GaSe(1L)/Al2Se3(1L) stack (polar Al2Se3, α-In2Se3 prototype), 1×1 on 1×1 cells, the polar layer strained to fit, the polar layer's dipole away from GaSe, which lies on its sixfold side by rev-vdW-DF2 (remark: not checked against measurements; sensitive to the choice of valence shells) -> interlayer binding energy 16.66 meV/Å², interlayer spacing between the facing atomic planes 3.170 Å
amorphous Ta75Si25 with one added Hf atom, relaxed from the largest voids, mean over sites by PBEsol on r2SCAN geometries (remark: not checked against measurements; a learned potential made the glass) -> solution energy (against bulk Hf) 1.62 eV
Si(110), with one H on each top Si atom, etch step H(g) → H (on the site's neighbour Si), with the surface's Si-Si parted (the first reaction of H• near the Si-Si chain bond of (*Si)(*SiH)2SiH), 1.25 nm² cell by HSE06-D3(BJ)//r2SCAN+rVV10 with a ωB97M-V cluster correction (remark: not checked against measurements) -> reaction energy (from the separated reactants to the product) -0.93 eV
the reaction Ru(C2H5)Cp(CO)2* → Ru(C2H5)(CO)2* + (Cp)* on Ru(0001) precovered with 3.1 C2H5 per nm², 1.59 nm² cell by harmonic transition-state theory on optB88-vdW//rev-vdW-DF2 (remark: the same calculation in rev-vdW-DF2 missed its lab check on clean surfaces' barriers; the barrier may be too high, as the path starts above the reactants' lowest state; the path may rise further; only an estimate, as no saddle converged; may be too fast, as any rise to the separated fragments isn't counted) -> log10 of the forward rate constant in s⁻¹ (200 °C) 6.4, log10 of the forward rate constant in s⁻¹ (300 °C) 7.7, log10 of the forward rate constant in s⁻¹ (400 °C) 8.5